Calculations on the 2nd TS of Ga-As scission in GaAs wet etching (etchant H$_{3}$PO$_{4}$, water solvent, cluster model Ga(OH)$_{2}$(H$_{2}$O)-AsH$_{2}$) (3 further explicit waters, etchant at 1 mol/L, a path on which the metal first binds the new group; at this point: 2 H transfers) with ωB97M-V/SMD//B3LYP-D4 yield a Ga-As Wiberg bond order (bond to the leaving group) of 0.82, an intrinsic atomic orbital charge on the central Ga of 1.13 e and an intrinsic atomic orbital charge on the leaving As of 0.13 e.
Calculations on the TS1 structure on the aqueous-phase pathway for Ga–As scission of Ga(OH)$_{2}$(H$_{2}$O)-AsH$_{2}$ (a molecular model of GaAs) by the OH⁻ anion (1 further explicit water, etchant at 1 mol/L, hydrolysis; at this point: Ga-O forms and Ga-As breaks) with ωB97M-V/SMD//B3LYP-D4 yield a Ga-As Wiberg bond order (bond to the leaving group) of 0.17, an intrinsic atomic orbital charge on the central Ga of 1.30 e, an intrinsic atomic orbital charge on the leaving As of -0.67 e and a Ga-O Wiberg bond order (forming bond) of 0.38.
With ωB97M-V/SMD//B3LYP-D4, we obtain for the first intermediate in H$_{3}$PO$_{4}$-induced Ga–As bond rupture in water for a Ga(OH)$_{2}$(H$_{2}$O)–AsH$_{2}$ cluster representing GaAs (1 further explicit water, etchant at 1 mol/L, a path on which the metal first binds the new group; at this point: with the bond whole and a new group other than water on the metal) a Ga-As Wiberg bond order (bond to the leaving group) of 1.02, an intrinsic atomic orbital charge on the central Ga of 1.07 e and an intrinsic atomic orbital charge on the leaving As of -0.07 e.
Calculations on TS2 of the aqueous Ga(OH)$_{2}$(H$_{2}$O)-AsH$_{2}$ + H2O reaction assisted by NH$_{3}$ (Ga–As cleavage, cluster model of GaAs) (3 further explicit waters, etchant at 1 mol/L, hydrolysis; at this point: Ga-As breaks) with ωB97M-V/SMD//B3LYP-D4 yield a Ga-As Wiberg bond order (bond to the leaving group) of 0.25, an intrinsic atomic orbital charge on the central Ga of 1.27 e and an intrinsic atomic orbital charge on the leaving As of 0.21 e.